DFT results

We ran rev-vdW-DF2 on the (103) surface of ZrAl3 in I4/mmm (outer planes as cut: Al/Al/Al/Zr at depths of 0.0/0.4/0.8/1.2 Å, axes: 4.0 × 4.0 × 17.3 Å) (remark: not checked against measurements) and found that its work function is 4.40 eV. When ZrAl3 (phase not stated) is measured, the work function is 3.31 eV (1400 K, approximate).
We ran transition-state theory with Eckart tunneling on r²SCAN-D4//ωB97X-D3(BJ) on the ligand-exchange pathway from AlH(CH₃)₂ + SiH₂Cl₂ to AlH₂(CH₃) + SiHCl₂CH₃ in the gas phase (remark: not checked against measurements) and found that its log10 of the rate constant in cm³ molecule⁻¹ s⁻¹ (100 °C, high-pressure limit) is -23.5, its log10 of the rate constant in cm³ molecule⁻¹ s⁻¹ (200 °C, high-pressure limit) is -21.8, its log10 of the rate constant in cm³ molecule⁻¹ s⁻¹ (300 °C, high-pressure limit) is -20.7 and its log10 of the rate constant in cm³ molecule⁻¹ s⁻¹ (400 °C, high-pressure limit) is -19.8.
We ran r²SCAN ΔSCF on an In atom (with a share of the trapped electrons; neighbours O at 2.22, 2.23 and 2.45 Å; nearest metal Ga at 2.95 Å; 2.9 Å from the defect) at interstitial H (charge -1; as a hydroxyl; nearest metals Ga at 2.3 Å, In at 2.5 Å, Ga at 2.6 Å, In at 2.8 Å and Ga at 2.9 Å) in amorphous mixed oxide of indium, gallium and zinc in the atomic proportions 1:2:1 (remark: not checked against measurements; a learned potential made the glass; it may ionize in a larger cell; metals trap two of the electrons, and in HSE06 such forms are almost never as stable as charge +1; includes a lasting rearrangement of the glass; without the cell's charged background, about 0.2 eV higher per unit of positive charge) and found that its core-level In 3d binding-energy shift (relative to its element's mean in the defect-free film) is -0.90 eV.
When the dissociation of adsorbed Ta(HF)(NH)F₃ to adsorbed Ta(NH)F₃ and HF on N-terminated ε-TaN(101̄1) is calculated with RPBE//rev-vdW-DF2 (remark: a reactant or product has no intact minimum), the activation barrier from the adsorbed reactant is 0.82 eV.
We ran ωB97M-V//ωB97X-D3(BJ) on gaseous MoCl(CO) (name: carbonylchloromolybdenum) (remark: not checked against measurements; an electronic state is unsure) and found that its vertical electron affinity is 1.13 eV.
When gaseous SbI3 (name: antimony triiodide) is calculated with ωB97X-D3(BJ), the zero-point energy is 0.054 eV.
When a freestanding (111)-oriented ZrO₂ thin film 5 cation layers thick, cut from the ferroelectric orthorhombic Pca2_1 phase (polar axis c, with 1 × (3 O replaced by 2 N) on each face per 46 Å² cell) is calculated with r²SCAN+rVV10 (remark: not checked against measurements; it may have no barrier to the lower form; only metastable), the change from the bulk in the spacing between cation layers 1 and 2 (counted from the polarization's positive face) is -0.9 %, the change from the bulk in the spacing between cation layers 2 and 3 (counted from the polarization's positive face) is 2.2 %, the change from the bulk in the spacing between cation layers 3 and 4 (counted from the polarization's positive face) is 2.2 % and the change from the bulk in the spacing between cation layers 4 and 5 (counted from the polarization's positive face) is -2.5 %.
When the reaction NH₃* + F* → NH₂* + HF* on Al-terminated Al₃Ti(110) is calculated with optB88-vdW//rev-vdW-DF2 (remark: the same calculation in rev-vdW-DF2 missed its lab check; a lower minimum lies just before the saddle), the activation barrier from the separately adsorbed reactants is 1.47 eV.
When NH3 adsorbed on Al/Co-terminated CoAl(110) is calculated with optB88-vdW//rev-vdW-DF2 (remark: the same calculation in rev-vdW-DF2 missed its lab check on binding energies), the harmonic free energy of adsorption at 10 Pa (200 °C) is 0.24 eV, the harmonic free energy of adsorption at 10 Pa (300 °C) is 0.46 eV and the harmonic free energy of adsorption at 10 Pa (400 °C) is 0.68 eV.
We ran r2SCAN meta-GGA on slip by 1/6[112̄] on the (111) plane in germanium in Fd3̄m (in the glide set, with 10×10²⁰ free electrons per cm³) and found that its slip vector length is 2.318 Å.
When the gas-phase dissociative electron attachment e⁻ + SiH(OEt)2 → Si(OEt)2 + H⁻ is calculated with B2GP-PLYP-D3(BJ)//ωB97X-D3(BJ) (remark: not checked against measurements), the thermochemical threshold energy at 0 K is 1.19 eV.
We ran HSE06 on r²SCAN geometries (VASP) on Zn substituting for Al at an intrinsic stacking fault (ISF) on (111) in aluminum antimonide in F4̄3m (charge -1) (remark: not checked against measurements; uncertain by about 0.005 eV from the potential step across the fault) and found that its segregation energy (on the site nearest the fault plane, negative if bound, from the side of the polar fault on which the guest's energy is lower) is 0.010 eV and its segregation energy (on the lowest site near the fault, negative if bound, from the side of the polar fault on which the guest's energy is lower) is 0.003 eV.
We ran r²SCAN ΔSCF on r²SCAN+rVV10 geometries on an F atom (bonded to Ta; F-Ta 1.88 Å; one of 4 alike) of intact adsorbed TaF5 on adsorbate-free Cu(111) (coverage 1.14 per nm²) (remark: its lab check passed, but had no case like this) and found that its core-level F 1s binding energy (from the Fermi level, calibrated to one measured line) is 684.82 eV.
We ran rev-vdW-DF2 on the δ-Ni₂Si(100) slab in which one Si atom 3.1 Å below the Ni-terminated surface is replaced by Al (axes b < a < c) (remark: this method missed its lab check on pure metals; the clean slab may be magnetic) and found that its substitution energy (Al taken from solid Al, Si returned to solid Si) is 0.21 eV.
We ran transition-state theory on HSE06-D3(BJ)//r²SCAN+rVV10 on the reaction SiH3Cl → SiH3* + Cl* on amorphous Al₂O₃ film surface with an areal OH density of 7.2/nm² (1.11 nm² cell, gas at 10 Pa) (remark: r2SCAN+rVV10 missed its lab check on sticking probabilities; a lower path may exist; includes a surface proton's move; one patch of a glass that a learned potential made; the slab has a lower form; with estimated vibrations) and found that its log10 of the rate constant of the reaction from the adsorbed state in s⁻¹ (250 °C) is 0.1.
We ran DFT (PBEsol) on Ru_6 on β-Si₃N₄(101̄0) (4.5 NH₂ nm⁻² and 4.5 NH nm⁻²) (lowest form found, unreacted with the surface) (remark: the same calculation in r2SCAN+rVV10 missed its lab check; may include a change of the surface itself; rests on an intact structure that is metastable against reacting with the surface) and found that its binding energy per atom against isolated adatoms (positive if bound) is 2.14 eV.
When near-interfacial V_O in an amorphous Al₂O₃/InGaZnO₄ bilayer, both layers amorphous (2.0 Å into the amorphous Al2O3 from interface 2, at a site bonded to 2 Al, Fermi level at the VBM of amorphous InGaZnO4, against O2 molecules) is calculated with r2SCAN meta-GGA (remark: one site in one model; not converged with the cell's size; a lower structure may be missing; not checked against measurements), the formation energy (charge +2) is 0.20 eV.
When Fe substituting for Si (Fe_Si) in GeSi₃ in P4̄m2 (an ordered alloy, on the 2g site with 2 Si + 2 Ge neighbours at a mean 2.38 Å) is calculated with r²SCAN with HSE06 band edges (remark: such peaks were too low in GaN; this method missed its lab check on levels), the emission peak if radiative (hole capture at charge -1) is 0.45 eV.
We ran HSE06 hybrid DFT on an O vacancy with added N near the interface of amorphous HfO2 on amorphous In2O3 (5.4 Å into the amorphous HfO2 from interface 1) (remark: one site in one model; the defect moves or rebonds away from this site) and found that its net spin moment (charge state +4) is 1 μB, its length of the N atom's shortest bond, to O (charge state +4) is 1.297 Å, its intrinsic atomic orbital (IAO) charge of the N atom (charge state +4) is 0.14 e and its largest Hirshfeld spin of one atom, on N (charge state +4) is 0.56 μB.
When H2 adsorbed on a full inhibitor layer of benzaldehyde (bound by benzaldehyde → C7H5O* + ½ H2; 2.0 per nm²) on clean tungsten (110) surface (1.48 nm² cell) is calculated with r²SCAN+rVV10, the change in the cell's dipole moment on adsorption (positive if its positive end points outward) is 0.03 e Å, the change in work function on adsorption is -0.04 eV, the zero-point correction to the adsorption energy is 0.05 eV and the harmonic entropy of adsorption (250 °C, 1 bar) is -75 J/(mol K).
We ran RPBE//rev-vdW-DF2 on orthorhombic platinum hexafluoride (remark: open d shells are described poorly without a U; only collinear orders in a small cell were searched) and found that its net magnetic moment per formula unit is 2 μB and its largest atomic moment is 0.83 μB.
When HCHO adsorbed at the bare (100) facet of TiN (coverage 0.86 per nm², intact) is calculated with r²SCAN+rVV10, the net Bader charge on the adsorbate is -0.99 e and the work function change on adsorption is 0.57 eV.
We ran r²SCAN + spin-orbit coupling on Bi₈Ni₈SI in P4 (r2SCAN structure) and found that its product ρλ of resistivity and mean free path (constant mean free path, along a) is 76.5 ×10⁻¹⁶ Ω m², its product ρλ of resistivity and mean free path (constant mean free path, along c) is 13.9 ×10⁻¹⁶ Ω m² and its product ρλ of resistivity and mean free path (constant mean free path, from the conductivity's mean over directions) is 30.6 ×10⁻¹⁶ Ω m².
We ran r2SCAN meta-GGA on an In atom (bonded to 5 O; 3.11 Å from the defect) at an O vacancy (charge 0; the missing O was bonded to 2 Ga and 1 Zn; nearest metals Ga at 1.4 Å, Ga at 1.4 Å, Zn at 2.1 Å, In at 3.1 Å and Zn at 3.2 Å) in amorphous mixed oxide of indium, gallium and zinc in the atomic proportions 1:1:2 (remark: not checked against measurements; a learned potential made the glass; with the core hole its sign may differ) and found that its initial-state In 1s binding-energy shift (relative to its element's mean in the defect-free film) is 0.14 eV and its initial-state In 1s binding-energy shift (relative to the same atom without the defect) is 0.10 eV.
When Pd substituting for C (Pd_C) in 4H-silicon carbide (on the 2b site with 4 Si neighbours at a mean 1.88 Å) is calculated with HSE06 hybrid DFT, the highest stable charge is 2 e.
We ran scalar-relativistic CCSD(T) on a two-atom system of uncharged Co and Se in free space (lowest electronic state found, head-on collision, by centre-of-mass energy) (remark: not checked against measurements) and found that its distance of closest approach (at 3 eV) is 1.585 Å, its distance of closest approach (at 10 eV) is 1.438 Å and its distance of closest approach (at 30 eV) is 1.241 Å.
We ran ωB97M-V//ωB97X-D3(BJ) on H⁻ formation from gaseous ZnH(NiPr₂) by electron-induced ion-pair dissociation, leaving Zn(NiPr₂)⁺ (remark: not checked against measurements; a ground state's spin is unsure) and found that its thermochemical threshold energy at 0 K is 9.75 eV.
We ran RPBE ΔSCF on r²SCAN+rVV10 geometries on a C atom (in C14H17Ru; bonded to 2 H and 2 C; one of 2 alike) of the adsorbed product of the step Ru(EtCp)2 → C14H17Ru* + H* (Ru(EtCp)2 dissociates at a C-H bond of an ethyl's CH3) on Ru(0001), with a quarter layer of O in hcp hollows (2×2) (coverage 0.99 per nm²) (remark: not checked against measurements; the product may have lower forms) and found that its core-level C 1s binding-energy shift (relative to C bonded to 2 H and 2 C in gaseous Ru(EtCp)2, after adding the adsorbate-free surface's work function) is -0.55 eV.
When an isolated pair of neutral Ti and Br atoms (lowest electronic state found, spin-unrestricted) is calculated with scalar-relativistic Hartree-Fock (remark: unlike r2SCAN's), the net number of unpaired spins (0.9 Å apart) is 5.
We ran PBE0-D3(BJ)/SMD//B3LYP-D4 with 12 explicit outer waters on the aqueous equilibrium [AsO2(HO2)2]⁻ + H2O2 + H2O ⇌ [As(HO2)3(OH)3]⁻ (ligand, in any protonation state: peroxide) (remark: not checked against measurements, and ωB97M-V/SMD's mean absolute error on binding constants is 1.8 log units) and found that its log10 of the equilibrium constant at 25 °C is -3.2.
When an adsorbed Cu6 cluster on an α-cristobalite SiO₂(101) slab with areal densities of 2.4 nm⁻² for OSi(CH3)3 and 2.4 nm⁻² for OH (lowest form found, unreacted with the surface) is calculated with r²SCAN+rVV10 (remark: this method missed its lab check; may include a change of the surface itself; an atom lies within the surface), the energy per atom relative to the bulk metal is 1.72 eV, the binding energy per atom against free atoms (positive if bound) is 2.42 eV, the energy to split into adsorbed clusters of 4 and 2 atoms is 1.75 eV and the energy to split into adsorbed clusters of 3 and 3 atoms is 2.84 eV.
When Al-site Ru at the [001] symmetric tilt Σ5 (210) boundary in the L1₂ intermetallic Al₃Sc (one solute atom per 1.12 nm²) is calculated with RPBE (remark: not checked against measurements), the Rice-Wang change in the work of separation per solute atom (negative if embrittling) (solute left where the cleavage finds it) is 1.86 eV.